crystal; symmetry; system; functional; energy of formation [eV]
AlAg4Mg3; R-3m; neutral Mg antisite on the Ag site (8-fold site), supercell size: 32 atoms, reference: pure elements; r2SCAN meta-GGA; 0.6